Relaxed structures from a DFT study of Mg on Si's site at the threading edge (a-type) dislocation in SiC (P63mc)

They can include metastable forms and reference structures, such as a clean host or a free molecule. Learned potentials proposed many of the starting structures, and made any amorphous part.

The defect in the dipole's cell (C240MgSi239), relaxed in r2SCAN:
480
Lattice="13.9724 -16.1839 0.0157 16.7774 16.1839 -0.0009 0 0 10.0766" pbc="T T T"
Si 13.539 -5.886 0.009
Si 3.013 -3.267 0.002
Si 8.911 -3.339 0.01
Si 11.862 -3.204 0.016
Si 14.914 -3.143 0.019
Si 9.949 -0.531 0.016
Si 12.955 -0.449 0.026
Si 4.039 2.11 0.007
Si 7.641 2.092 0.028
Si 10.839 2.238 0.017
Si 13.913 2.318 0.025
Si 9.003 4.907 0.007
Si 12.119 4.998 0.011
Si 15.167 5.067 0.017
Si 13.565 7.721 0.002
Si 4.813 -0.77 0.074
Si 7.121 -0.809 0.113
Si 15.978 -0.386 0.08
Si 19.119 -0.28 0.07
Si 16.888 2.419 0.051
C 5.965 -3.471 1.849
C 22.592 2.49 1.827
C 19.706 2.576 1.831
C 14.833 -13.965 1.892
C 10.419 -11.257 1.877
C 13.489 -11.276 1.891
C 16.622 -11.31 1.905
C 8.998 -8.599 1.875
C 12.038 -8.609 1.889
C 15.118 -8.587 1.899
C 18.236 -8.566 1.907
C 21.334 -8.547 1.909
C 7.487 -6.015 1.873
C 10.511 -5.97 1.887
C 13.538 -5.905 1.9
C 16.629 -5.842 1.903
C 22.904 -5.765 1.899
C 19.77 -5.731 1.911
C 8.919 -3.378 1.886
C 3.029 -3.259 1.884
C 11.864 -3.229 1.905
C 14.9 -3.163 1.914
C 18.041 -3.053 1.908
C 24.617 -3.089 1.882
C 21.388 -2.939 1.879
C 7.318 -0.774 1.933
C 4.687 -0.675 1.926
C 10.044 -0.554 1.895
C 1.836 -0.491 1.87
C 12.979 -0.459 1.913
C 26.514 -0.416 1.873
C 29.582 -0.444 1.887
C 23.389 -0.315 1.856
C 18.981 -0.153 1.905
C 4.092 2.103 1.894
C 7.491 2.051 1.908
C 10.768 2.207 1.908
C 28.5 2.248 1.878
C 13.874 2.3 1.909
C 25.474 2.297 1.858
C 16.844 2.418 1.917
C 5.814 4.814 1.895
C 8.973 4.88 1.907
C 12.098 4.972 1.903
C 15.15 5.047 1.9
C 24.191 5.026 1.855
C 18.142 5.121 1.874
C 21.172 5.132 1.863
C 22.721 7.643 1.869
C 10.47 7.666 1.894
C 13.561 7.701 1.891
C 16.608 7.728 1.883
C 19.65 7.697 1.874
C 21.204 10.218 1.87
C 18.18 10.337 1.879
C 12.059 10.383 1.881
C 15.139 10.383 1.881
C 16.82 13.036 1.88
C 13.764 13.063 1.875
C 15.981 -0.395 1.957
Si 13.197 -14.859 2.517
Si 11.911 -12.165 2.515
Si 15.009 -12.184 2.518
Si 10.497 -9.498 2.517
Si 13.564 -9.496 2.522
Si 16.669 -9.493 2.525
Si 19.789 -9.512 2.527
Si 9.004 -6.865 2.52
Si 5.949 -6.824 2.517
Si 12.036 -6.842 2.525
Si 15.102 -6.785 2.528
Si 18.221 -6.714 2.529
Si 21.333 -6.687 2.528
Si 7.46 -4.3 2.514
Si 4.455 -4.247 2.512
Si 10.433 -4.221 2.525
Si 13.425 -4.121 2.534
Si 16.525 -4.033 2.532
Si 26.146 -4.011 2.52
Si 19.734 -3.854 2.537
Si 22.984 -3.941 2.522
Si 5.989 -1.768 2.51
Si 8.741 -1.636 2.524
Si 3.196 -1.497 2.53
Si 11.58 -1.445 2.534
Si 17.687 -1.267 2.541
Si 24.9 -1.312 2.501
Si 27.991 -1.345 2.517
Si 5.685 0.993 2.475
Si 9.275 1.162 2.514
Si 2.358 1.259 2.501
Si 12.435 1.316 2.534
Si 15.467 1.396 2.549
Si 23.918 1.44 2.509
Si 26.909 1.354 2.509
Si 18.389 1.526 2.513
Si 4.2 3.917 2.501
Si 7.413 3.891 2.505
Si 10.588 4.013 2.521
Si 13.677 4.093 2.532
Si 25.639 4.065 2.506
Si 16.691 4.179 2.537
Si 22.659 4.234 2.508
Si 19.665 4.298 2.511
Si 8.929 6.717 2.519
Si 12.036 6.776 2.522
Si 15.099 6.821 2.525
Si 21.179 6.845 2.515
Si 24.232 6.758 2.511
Si 18.126 6.856 2.518
Si 19.668 9.42 2.517
Si 10.488 9.487 2.513
Si 13.591 9.486 2.515
Si 16.642 9.482 2.517
Si 18.273 12.086 2.516
Si 15.26 12.153 2.511
Si 17.059 14.81 2.509
Si 14.565 -1.38 2.559
Si 21.821 -1.205 2.587
Si 21.124 1.831 2.626
C 5.967 -1.857 4.327
C 13.251 -14.865 4.416
C 11.937 -12.171 4.41
C 15.031 -12.186 4.418
C 10.508 -9.505 4.408
C 13.576 -9.5 4.418
C 16.677 -9.494 4.427
C 19.792 -9.526 4.435
C 9.009 -6.874 4.403
C 12.04 -6.85 4.417
C 5.947 -6.833 4.397
C 15.103 -6.788 4.429
C 18.225 -6.719 4.436
C 21.337 -6.7 4.435
C 4.451 -4.274 4.384
C 7.464 -4.329 4.391
C 10.433 -4.243 4.409
C 13.411 -4.129 4.431
C 16.515 -4.036 4.439
C 23.004 -3.973 4.428
C 26.179 -4.031 4.418
C 19.752 -3.843 4.443
C 8.77 -1.71 4.405
C 3.241 -1.519 4.405
C 11.545 -1.468 4.428
C 28.06 -1.359 4.411
C 17.636 -1.292 4.445
C 21.999 -1.313 4.383
C 24.997 -1.336 4.375
C 5.641 1.064 4.417
C 9.256 1.167 4.431
C 2.4 1.263 4.412
C 12.386 1.307 4.439
C 26.967 1.343 4.401
C 15.413 1.384 4.447
C 23.974 1.406 4.389
C 18.326 1.529 4.441
C 21.14 1.682 4.364
C 4.206 3.925 4.41
C 7.407 3.862 4.419
C 10.576 4.001 4.425
C 13.661 4.077 4.431
C 25.658 4.054 4.4
C 16.676 4.166 4.427
C 22.671 4.218 4.375
C 19.652 4.277 4.388
C 8.925 6.7 4.421
C 12.035 6.761 4.421
C 15.098 6.809 4.416
C 18.122 6.849 4.399
C 21.175 6.835 4.392
C 24.238 6.757 4.397
C 19.668 9.41 4.394
C 10.498 9.467 4.416
C 13.605 9.473 4.41
C 16.652 9.473 4.403
C 15.291 12.141 4.402
C 18.293 12.076 4.396
C 17.117 14.794 4.404
C 14.532 -1.392 4.454
Si 14.865 -13.971 5.041
Si 10.433 -11.268 5.035
Si 13.504 -11.284 5.038
Si 16.628 -11.315 5.038
Si 9.001 -8.607 5.038
Si 12.042 -8.618 5.041
Si 15.12 -8.594 5.043
Si 18.237 -8.578 5.046
Si 21.335 -8.563 5.049
Si 7.484 -6.034 5.039
Si 10.506 -5.985 5.044
Si 13.532 -5.914 5.049
Si 19.774 -5.751 5.048
Si 22.925 -5.795 5.048
Si 5.962 -3.519 5.044
Si 3.055 -3.275 5.031
Si 24.671 -3.1 5.037
Si 4.8 -0.694 5.001
Si 29.653 -0.452 5.044
Si 23.557 -0.362 5.037
Si 26.598 -0.426 5.034
Si 7.485 2.009 5.044
Si 4.095 2.114 5.022
Si 28.538 2.238 5.036
Si 25.509 2.28 5.035
Si 19.726 2.549 5.029
Si 22.609 2.467 5.039
Si 5.813 4.8 5.032
Si 8.964 4.857 5.033
Si 12.087 4.96 5.046
Si 24.196 5.018 5.034
Si 18.146 5.12 5.04
Si 21.178 5.109 5.027
Si 10.475 7.648 5.036
Si 22.72 7.631 5.033
Si 13.566 7.693 5.04
Si 16.613 7.724 5.038
Si 19.653 7.69 5.034
Si 21.204 10.204 5.036
Si 18.193 10.331 5.032
Si 12.081 10.37 5.031
Si 15.158 10.376 5.033
Si 16.856 13.027 5.03
Si 13.807 13.056 5.024
Si 16.624 -5.848 5.051
Si 8.909 -3.431 5.051
Si 11.838 -3.245 5.051
Si 14.876 -3.171 5.063
Si 18.028 -3.067 5.063
Si 21.455 -2.996 5.072
Si 7.286 -1.035 5.102
Si 9.973 -0.569 5.071
Si 1.914 -0.5 5.052
Si 12.915 -0.47 5.066
Si 15.927 -0.37 5.072
Si 18.862 -0.125 5.094
Si 10.743 2.203 5.051
Si 13.833 2.291 5.068
Si 16.796 2.414 5.08
Si 15.137 5.042 5.053
C 19.876 -0.506 6.538
C 14.852 -13.967 6.935
C 10.427 -11.255 6.919
C 13.496 -11.271 6.928
C 16.62 -11.309 6.934
C 9.004 -8.585 6.917
C 12.042 -8.597 6.928
C 15.12 -8.582 6.936
C 18.235 -8.581 6.945
C 21.334 -8.564 6.948
C 7.489 -6.003 6.914
C 10.505 -5.949 6.926
C 13.539 -5.888 6.939
C 16.636 -5.833 6.947
C 19.771 -5.761 6.947
C 22.91 -5.791 6.947
C 5.963 -3.497 6.905
C 8.884 -3.355 6.917
C 3.048 -3.273 6.901
C 11.838 -3.217 6.936
C 24.638 -3.124 6.93
C 5.139 -0.782 6.874
C 6.781 -0.81 6.888
C 9.819 -0.554 6.947
C 2.034 -0.505 6.934
C 12.893 -0.461 6.949
C 23.583 -0.452 6.868
C 26.575 -0.417 6.924
C 29.669 -0.448 6.932
C 4.098 2.115 6.925
C 7.577 2.085 6.942
C 10.783 2.227 6.947
C 28.521 2.245 6.923
C 25.483 2.284 6.913
C 19.69 2.586 6.879
C 22.571 2.553 6.861
C 5.823 4.791 6.933
C 8.988 4.892 6.929
C 12.1 4.984 6.938
C 24.194 5.041 6.91
C 15.131 5.084 6.937
C 18.144 5.166 6.914
C 21.151 5.165 6.896
C 10.476 7.663 6.931
C 13.563 7.714 6.929
C 16.61 7.748 6.92
C 19.646 7.727 6.908
C 22.719 7.663 6.908
C 21.203 10.229 6.909
C 18.187 10.349 6.912
C 12.071 10.377 6.924
C 15.151 10.393 6.919
C 16.852 13.039 6.913
C 13.788 13.066 6.913
C 14.909 -3.139 6.953
C 18.079 -3.031 6.952
C 21.411 -3.017 6.96
C 15.989 -0.366 6.958
C 13.851 2.311 6.96
C 16.764 2.506 6.957
Mg 21.855 0.591 7.112
Si 4.588 -2.49 7.544
Si 26.256 -2.197 7.545
Si 19.728 -2.133 7.48
Si 23.134 -2.126 7.529
Si 25.062 0.507 7.531
Si 27.037 3.159 7.549
Si 24.063 3.281 7.526
Si 21.179 3.441 7.524
Si 22.699 5.94 7.544
Si 13.638 11.289 7.547
Si 18.427 13.906 7.55
Si 15.381 13.964 7.543
Si 13.338 -13.051 7.558
Si 16.508 -13.112 7.566
Si 11.978 -10.374 7.557
Si 15.075 -10.389 7.561
Si 18.221 -10.436 7.566
Si 8.948 -10.327 7.551
Si 7.487 -7.721 7.556
Si 10.521 -7.708 7.561
Si 13.57 -7.687 7.564
Si 16.668 -7.665 7.567
Si 19.779 -7.624 7.567
Si 5.963 -5.182 7.56
Si 8.969 -5.103 7.567
Si 11.979 -5.005 7.567
Si 15.046 -4.951 7.572
Si 18.168 -4.872 7.569
Si 24.51 -4.9 7.557
Si 21.361 -4.841 7.566
Si 7.353 -2.55 7.57
Si 10.26 -2.335 7.57
Si 13.283 -2.252 7.576
Si 16.393 -2.16 7.588
Si 3.755 0.341 7.564
Si 8.094 0.335 7.59
Si 0.55 0.446 7.552
Si 11.239 0.453 7.583
Si 14.298 0.536 7.595
Si 28.183 0.475 7.552
Si 19.402 0.917 7.597
Si 5.829 2.922 7.571
Si 9.114 3.087 7.566
Si 12.257 3.196 7.578
Si 15.253 3.337 7.592
Si 18.21 3.456 7.553
Si 7.382 5.764 7.556
Si 10.514 5.852 7.56
Si 13.592 5.942 7.567
Si 16.623 6.006 7.563
Si 19.656 6.014 7.553
Si 21.191 8.516 7.553
Si 8.915 8.567 7.553
Si 12.022 8.592 7.555
Si 15.093 8.627 7.556
Si 18.143 8.609 7.554
Si 19.734 11.167 7.552
Si 16.707 11.273 7.55
Si 17.15 0.847 7.733
C 20.319 0.889 9.347
C 11.965 -10.364 9.45
C 8.938 -10.318 9.434
C 7.488 -7.702 9.436
C 10.52 -7.7 9.448
C 5.966 -5.151 9.432
C 8.985 -5.084 9.449
C 4.529 -2.475 9.427
C 7.409 -2.508 9.434
C 26.204 -2.192 9.448
C 19.609 -2.056 9.445
C 23.031 -2.117 9.441
C 3.566 0.368 9.433
C 8.291 0.373 9.446
C 24.977 0.536 9.438
C 28.103 0.485 9.446
C 27.007 3.176 9.437
C 24.055 3.307 9.408
C 18.249 3.412 9.425
C 21.158 3.527 9.396
C 16.637 5.997 9.448
C 19.648 6.022 9.433
C 22.704 5.969 9.424
C 21.193 8.527 9.435
C 15.089 8.629 9.449
C 18.135 8.611 9.442
C 19.718 11.171 9.442
C 13.615 11.296 9.444
C 16.688 11.28 9.444
C 18.376 13.917 9.441
C 15.331 13.97 9.439
C 14.425 -15.726 9.453
C 16.48 -13.102 9.469
C 13.302 -13.041 9.453
C 15.064 -10.382 9.463
C 18.222 -10.435 9.473
C 13.569 -7.679 9.461
C 16.668 -7.662 9.469
C 19.777 -7.609 9.474
C 11.991 -4.99 9.462
C 15.052 -4.946 9.471
C 18.162 -4.872 9.472
C 24.48 -4.874 9.458
C 21.325 -4.801 9.472
C 10.307 -2.311 9.459
C 13.321 -2.237 9.473
C 16.402 -2.166 9.49
C 11.343 0.473 9.464
C 14.375 0.539 9.484
C 21.845 0.815 9.54
C 5.834 2.882 9.468
C 9.149 3.104 9.474
C 12.303 3.211 9.474
C 15.328 3.301 9.476
C 7.384 5.768 9.463
C 10.524 5.866 9.465
C 13.612 5.939 9.462
C 8.906 8.585 9.457
C 12.015 8.602 9.453
C 17.344 0.652 9.586
Si 23.28 -0.317 10.014
Si 22.514 2.521 10.025
Si 19.768 2.592 10.038
Si 14.799 -13.962 10.079
Si 13.472 -11.267 10.077
Si 16.602 -11.304 10.084
Si 10.403 -11.247 10.069
Si 8.992 -8.582 10.073
Si 12.032 -8.594 10.078
Si 15.111 -8.579 10.082
Si 18.233 -8.575 10.085
Si 21.333 -8.551 10.087
Si 7.487 -5.982 10.078
Si 10.507 -5.946 10.082
Si 16.634 -5.835 10.084
Si 19.764 -5.751 10.086
Si 22.892 -5.754 10.078
Si 5.96 -3.435 10.063
Si 24.579 -3.065 10.062
Si 18.064 -3.045 10.073
Si 21.34 -2.928 10.05
Si 1.9 -0.495 10.063
Si 26.467 -0.407 10.06
Si 29.579 -0.439 10.076
Si 25.426 2.301 10.052
Si 28.466 2.252 10.068
Si 5.823 4.791 10.072
Si 24.169 5.037 10.055
Si 18.165 5.142 10.075
Si 21.17 5.191 10.067
Si 10.475 7.682 10.075
Si 16.613 7.745 10.077
Si 19.648 7.732 10.075
Si 22.723 7.675 10.07
Si 21.204 10.246 10.074
Si 12.049 10.401 10.066
Si 15.135 10.4 10.07
Si 18.174 10.351 10.074
Si 13.744 13.081 10.06
Si 16.811 13.05 10.07

The defect in the dipole's cell (C240MgSi239), relaxed in r2SCAN:
480
Lattice="13.9724 -16.1839 0.0157 16.7774 16.1839 -0.0009 0 0 10.0766" pbc="T T T"
Si 8.995 -8.571 0.01
Si 7.486 -5.972 0.01
Si 3.01 -3.271 0.009
Si 8.906 -3.327 0.01
Si 9.952 -0.519 0.005
Si 19.15 -0.285 0.023
Si 4.049 2.112 0.01
Si 7.654 2.103 0.022
Si 18.187 5.117 0.021
Si 21.19 5.196 0.034
Si 16.624 7.726 0.006
Si 19.654 7.72 0.015
Si 22.728 7.684 0.013
Si 21.203 10.245 0.009
Si 18.175 10.342 0.007
Si 16.814 13.044 0.002
Si 4.808 -0.771 0.078
Si 7.114 -0.798 0.112
Si 19.845 2.538 0.063
Si 22.549 2.513 0.063
C 18.744 -0.143 1.804
C 14.841 -13.965 1.9
C 10.422 -11.254 1.894
C 13.491 -11.277 1.899
C 16.627 -11.31 1.907
C 8.996 -8.596 1.888
C 12.035 -8.607 1.894
C 15.114 -8.592 1.898
C 18.234 -8.561 1.903
C 21.333 -8.53 1.905
C 7.485 -6.007 1.881
C 10.503 -5.962 1.889
C 13.529 -5.907 1.894
C 16.614 -5.854 1.893
C 19.76 -5.717 1.905
C 22.895 -5.74 1.9
C 5.959 -3.471 1.853
C 8.908 -3.36 1.886
C 3.023 -3.263 1.891
C 11.852 -3.223 1.894
C 14.884 -3.169 1.892
C 18.008 -3.076 1.888
C 24.617 -3.076 1.899
C 21.376 -2.915 1.883
C 7.294 -0.754 1.938
C 4.676 -0.679 1.928
C 1.835 -0.491 1.876
C 10.032 -0.54 1.885
C 12.964 -0.454 1.884
C 15.952 -0.391 1.877
C 26.531 -0.415 1.898
C 29.59 -0.443 1.898
C 23.447 -0.317 1.895
C 4.106 2.101 1.896
C 7.508 2.064 1.903
C 10.778 2.22 1.891
C 28.507 2.249 1.895
C 13.881 2.301 1.878
C 25.485 2.301 1.886
C 16.835 2.408 1.851
C 5.82 4.821 1.891
C 8.979 4.894 1.899
C 12.104 4.981 1.889
C 15.159 5.041 1.882
C 24.189 5.02 1.882
C 18.163 5.102 1.881
C 21.185 5.136 1.889
C 22.724 7.649 1.888
C 10.469 7.683 1.89
C 13.565 7.703 1.887
C 16.616 7.716 1.888
C 19.653 7.69 1.893
C 21.201 10.217 1.881
C 18.179 10.331 1.888
C 12.057 10.391 1.886
C 15.14 10.379 1.887
C 16.819 13.033 1.889
C 13.766 13.064 1.887
C 22.554 2.446 1.962
C 19.785 2.515 1.977
Si 13.206 -14.859 2.528
Si 11.915 -12.162 2.527
Si 15.016 -12.182 2.524
Si 10.496 -9.492 2.528
Si 13.562 -9.495 2.526
Si 16.67 -9.491 2.524
Si 19.79 -9.503 2.522
Si 9 -6.858 2.527
Si 5.949 -6.818 2.53
Si 12.028 -6.838 2.525
Si 15.09 -6.79 2.523
Si 18.211 -6.71 2.522
Si 21.323 -6.669 2.525
Si 7.456 -4.291 2.519
Si 4.451 -4.249 2.52
Si 10.422 -4.21 2.523
Si 13.409 -4.119 2.522
Si 16.499 -4.05 2.52
Si 26.143 -4.007 2.53
Si 22.97 -3.919 2.528
Si 19.703 -3.841 2.532
Si 5.977 -1.771 2.513
Si 8.727 -1.615 2.522
Si 3.191 -1.503 2.536
Si 11.569 -1.435 2.519
Si 14.544 -1.377 2.515
Si 17.585 -1.313 2.523
Si 24.92 -1.305 2.528
Si 28.006 -1.347 2.53
Si 5.717 0.975 2.471
Si 9.29 1.183 2.504
Si 2.369 1.257 2.506
Si 12.442 1.325 2.511
Si 15.472 1.396 2.519
Si 23.934 1.445 2.532
Si 26.919 1.356 2.527
Si 18.348 1.555 2.518
Si 4.21 3.917 2.5
Si 7.423 3.901 2.499
Si 10.597 4.024 2.508
Si 13.687 4.093 2.513
Si 25.642 4.074 2.526
Si 16.703 4.164 2.515
Si 22.647 4.23 2.538
Si 8.93 6.731 2.513
Si 12.038 6.783 2.515
Si 15.105 6.811 2.52
Si 18.133 6.833 2.539
Si 21.182 6.846 2.545
Si 24.229 6.763 2.528
Si 19.666 9.413 2.53
Si 10.481 9.503 2.513
Si 13.59 9.485 2.517
Si 16.643 9.469 2.524
Si 15.26 12.147 2.52
Si 18.27 12.079 2.525
Si 17.064 14.806 2.517
Si 21.865 -1.193 2.554
Si 19.687 4.286 2.561
Si 21.143 1.686 2.954
C 20.737 -0.107 3.87
C 5.96 -1.856 4.33
C 18.26 1.473 4.33
C 13.244 -14.862 4.427
C 11.934 -12.169 4.423
C 15.033 -12.185 4.424
C 10.506 -9.501 4.419
C 13.571 -9.502 4.422
C 16.677 -9.492 4.426
C 19.794 -9.514 4.431
C 9.006 -6.866 4.41
C 12.028 -6.85 4.417
C 5.954 -6.81 4.409
C 15.088 -6.797 4.423
C 18.217 -6.711 4.429
C 21.327 -6.672 4.432
C 4.445 -4.272 4.392
C 7.46 -4.316 4.395
C 10.42 -4.235 4.406
C 13.39 -4.133 4.416
C 16.484 -4.055 4.423
C 26.157 -4.004 4.431
C 22.959 -3.889 4.439
C 19.724 -3.816 4.435
C 8.758 -1.691 4.402
C 3.235 -1.522 4.41
C 11.534 -1.461 4.413
C 14.517 -1.394 4.408
C 28.052 -1.351 4.424
C 17.6 -1.322 4.394
C 24.959 -1.296 4.419
C 21.815 -1.08 4.4
C 5.654 1.06 4.415
C 9.261 1.182 4.421
C 2.402 1.263 4.417
C 12.386 1.313 4.415
C 15.413 1.385 4.417
C 23.898 1.438 4.416
C 26.937 1.352 4.422
C 4.213 3.928 4.41
C 7.413 3.874 4.413
C 10.581 4.014 4.413
C 13.664 4.08 4.412
C 25.653 4.065 4.422
C 16.688 4.154 4.409
C 22.671 4.277 4.408
C 19.687 4.434 4.359
C 8.923 6.718 4.416
C 12.028 6.777 4.415
C 15.095 6.806 4.414
C 24.243 6.773 4.415
C 18.11 6.856 4.421
C 21.199 6.885 4.421
C 19.662 9.414 4.407
C 10.477 9.505 4.418
C 13.592 9.484 4.415
C 16.642 9.476 4.411
C 15.28 12.145 4.411
C 18.286 12.075 4.404
C 17.113 14.795 4.413
Si 18.917 -0.103 4.875
Si 14.87 -13.968 5.048
Si 10.437 -11.259 5.05
Si 13.507 -11.282 5.045
Si 16.635 -11.313 5.039
Si 9.004 -8.594 5.05
Si 12.04 -8.614 5.046
Si 15.116 -8.596 5.043
Si 18.236 -8.57 5.042
Si 21.334 -8.544 5.044
Si 7.486 -6.018 5.047
Si 10.5 -5.975 5.046
Si 13.519 -5.914 5.042
Si 16.605 -5.854 5.042
Si 19.76 -5.73 5.041
Si 22.9 -5.743 5.048
Si 5.956 -3.515 5.049
Si 3.048 -3.277 5.038
Si 11.825 -3.237 5.041
Si 14.852 -3.172 5.037
Si 17.98 -3.062 5.04
Si 4.793 -0.695 5.003
Si 12.913 -0.465 5.041
Si 15.931 -0.387 5.023
Si 26.596 -0.416 5.05
Si 23.529 -0.3 5.044
Si 7.501 2.02 5.038
Si 4.106 2.115 5.021
Si 10.756 2.213 5.036
Si 28.534 2.245 5.05
Si 13.849 2.287 5.038
Si 16.858 2.384 5.034
Si 22.544 2.558 5.002
Si 5.821 4.809 5.028
Si 8.972 4.87 5.025
Si 12.097 4.968 5.032
Si 15.158 5.025 5.036
Si 18.167 5.101 5.045
Si 21.162 5.161 5.049
Si 10.469 7.67 5.031
Si 13.566 7.693 5.036
Si 16.609 7.72 5.045
Si 19.647 7.691 5.048
Si 21.199 10.207 5.046
Si 18.186 10.327 5.041
Si 12.069 10.387 5.035
Si 15.151 10.376 5.039
Si 16.851 13.026 5.039
Si 13.8 13.062 5.035
Si 8.901 -3.414 5.05
Si 24.647 -3.069 5.051
Si 21.39 -2.909 5.063
Si 7.273 -1.018 5.1
Si 9.968 -0.556 5.062
Si 1.914 -0.499 5.058
Si 29.654 -0.449 5.055
Si 25.489 2.307 5.06
Mg 19.808 2.554 5.095
Si 24.205 5.046 5.059
Si 22.729 7.662 5.053
C 18.993 -0.316 6.806
C 14.859 -13.965 6.942
C 13.499 -11.271 6.935
C 16.626 -11.306 6.935
C 10.433 -11.247 6.935
C 9.006 -8.577 6.93
C 12.038 -8.597 6.932
C 15.114 -8.588 6.936
C 18.235 -8.573 6.941
C 21.334 -8.542 6.942
C 7.489 -5.993 6.922
C 10.497 -5.944 6.927
C 13.522 -5.897 6.932
C 16.613 -5.851 6.938
C 19.753 -5.737 6.939
C 22.882 -5.726 6.946
C 5.956 -3.494 6.91
C 3.042 -3.276 6.908
C 8.874 -3.344 6.916
C 11.819 -3.215 6.925
C 14.863 -3.164 6.928
C 18.002 -3.076 6.933
C 24.602 -3.059 6.945
C 5.134 -0.78 6.877
C 6.775 -0.803 6.89
C 2.035 -0.505 6.94
C 9.812 -0.543 6.939
C 12.88 -0.462 6.927
C 15.927 -0.412 6.909
C 26.598 -0.417 6.937
C 29.677 -0.448 6.942
C 23.547 -0.334 6.915
C 4.106 2.118 6.925
C 7.587 2.095 6.935
C 10.8 2.235 6.932
C 28.529 2.248 6.937
C 13.881 2.298 6.927
C 25.498 2.303 6.939
C 16.885 2.366 6.927
C 22.594 2.547 6.874
C 5.831 4.801 6.93
C 8.997 4.906 6.921
C 12.113 4.99 6.924
C 15.17 5.035 6.923
C 18.166 5.107 6.936
C 24.203 5.056 6.936
C 21.182 5.17 6.928
C 10.471 7.69 6.926
C 13.569 7.709 6.927
C 16.614 7.728 6.928
C 19.649 7.712 6.925
C 22.729 7.677 6.927
C 21.199 10.227 6.919
C 18.183 10.341 6.921
C 12.056 10.402 6.928
C 15.147 10.388 6.926
C 16.848 13.036 6.922
C 13.78 13.07 6.924
C 21.316 -2.867 6.952
C 19.761 2.551 7.111
Si 4.581 -2.489 7.549
Si 16.334 -2.193 7.548
Si 19.505 -2.054 7.522
Si 17.336 0.594 7.512
Si 16.519 -13.108 7.569
Si 13.35 -13.048 7.568
Si 11.986 -10.367 7.567
Si 15.079 -10.389 7.564
Si 18.228 -10.429 7.564
Si 8.96 -10.311 7.574
Si 7.49 -7.707 7.572
Si 10.521 -7.7 7.568
Si 13.566 -7.689 7.564
Si 16.659 -7.67 7.562
Si 19.776 -7.608 7.562
Si 22.879 -7.584 7.565
Si 5.958 -5.178 7.568
Si 8.965 -5.09 7.571
Si 11.969 -5 7.562
Si 15.023 -4.962 7.559
Si 18.131 -4.885 7.556
Si 24.492 -4.862 7.564
Si 21.311 -4.771 7.561
Si 7.345 -2.541 7.572
Si 10.251 -2.324 7.564
Si 13.261 -2.251 7.556
Si 26.259 -2.191 7.567
Si 23.075 -2.081 7.564
Si 3.758 0.344 7.567
Si 8.094 0.342 7.586
Si 0.56 0.448 7.561
Si 11.242 0.458 7.565
Si 14.311 0.519 7.552
Si 25.158 0.538 7.569
Si 28.208 0.48 7.571
Si 20.109 0.88 7.595
Si 22.324 0.854 7.555
Si 5.841 2.93 7.568
Si 9.13 3.097 7.555
Si 12.288 3.197 7.556
Si 27.062 3.175 7.57
Si 15.335 3.255 7.551
Si 24.102 3.322 7.564
Si 18.273 3.374 7.605
Si 21.178 3.479 7.618
Si 7.391 5.778 7.55
Si 10.525 5.866 7.551
Si 13.623 5.919 7.555
Si 16.652 5.97 7.563
Si 19.658 5.992 7.575
Si 22.708 5.963 7.574
Si 21.188 8.513 7.568
Si 12.025 8.6 7.554
Si 15.102 8.614 7.561
Si 18.144 8.594 7.564
Si 19.729 11.162 7.561
Si 13.637 11.288 7.555
Si 16.706 11.265 7.559
Si 18.425 13.904 7.558
Si 15.383 13.962 7.555
C 5.963 -5.148 9.439
C 4.524 -2.475 9.432
C 7.401 -2.499 9.438
C 3.567 0.372 9.436
C 8.289 0.381 9.442
C 11.349 0.479 9.447
C 14.397 0.532 9.444
C 17.454 0.602 9.413
C 15.368 3.278 9.434
C 13.632 5.933 9.449
C 16.661 5.98 9.447
C 22.721 5.979 9.448
C 18.374 13.916 9.449
C 15.334 13.97 9.45
C 14.434 -15.724 9.46
C 16.488 -13.1 9.472
C 13.313 -13.04 9.463
C 11.971 -10.361 9.46
C 15.067 -10.383 9.466
C 18.227 -10.429 9.471
C 8.948 -10.311 9.454
C 7.494 -7.693 9.45
C 10.522 -7.694 9.455
C 13.566 -7.68 9.461
C 16.663 -7.666 9.463
C 19.775 -7.597 9.47
C 22.877 -7.575 9.47
C 8.982 -5.073 9.452
C 11.985 -4.985 9.457
C 15.041 -4.952 9.458
C 18.144 -4.881 9.458
C 24.478 -4.856 9.465
C 21.312 -4.769 9.468
C 10.3 -2.301 9.453
C 13.311 -2.237 9.454
C 16.384 -2.186 9.453
C 26.21 -2.186 9.466
C 19.568 -2.073 9.457
C 23.026 -2.085 9.467
C 25.036 0.544 9.462
C 28.126 0.488 9.463
C 20.435 0.848 9.496
C 22.052 0.847 9.454
C 5.843 2.891 9.465
C 9.161 3.115 9.463
C 12.324 3.214 9.453
C 27.027 3.183 9.456
C 24.074 3.31 9.454
C 18.311 3.384 9.493
C 21.219 3.523 9.488
C 7.39 5.782 9.458
C 10.534 5.879 9.456
C 19.667 6.01 9.453
C 21.195 8.526 9.45
C 12.022 8.61 9.452
C 15.099 8.623 9.453
C 18.142 8.603 9.452
C 19.716 11.169 9.45
C 13.619 11.296 9.451
C 16.689 11.276 9.452
Si 21.309 -2.904 10.049
Si 14.812 -13.961 10.087
Si 13.479 -11.265 10.085
Si 16.609 -11.302 10.086
Si 10.413 -11.238 10.086
Si 12.032 -8.589 10.084
Si 15.109 -8.581 10.081
Si 18.232 -8.57 10.081
Si 21.333 -8.536 10.083
Si 10.504 -5.936 10.084
Si 13.531 -5.885 10.08
Si 16.62 -5.841 10.074
Si 19.749 -5.738 10.079
Si 22.883 -5.731 10.076
Si 5.955 -3.432 10.068
Si 11.855 -3.196 10.083
Si 14.898 -3.146 10.076
Si 18.029 -3.059 10.065
Si 24.578 -3.054 10.077
Si 1.906 -0.495 10.07
Si 12.968 -0.442 10.075
Si 16.026 -0.384 10.064
Si 26.507 -0.408 10.085
Si 29.598 -0.441 10.088
Si 23.359 -0.295 10.084
Si 10.857 2.247 10.076
Si 13.943 2.312 10.068
Si 25.456 2.312 10.08
Si 28.485 2.255 10.085
Si 16.931 2.381 10.065
Si 5.83 4.799 10.068
Si 9.013 4.919 10.075
Si 12.136 5 10.073
Si 15.192 5.046 10.073
Si 24.178 5.05 10.083
Si 10.479 7.695 10.07
Si 13.576 7.714 10.074
Si 12.05 10.406 10.069
Si 15.139 10.392 10.077
Si 13.75 13.076 10.073
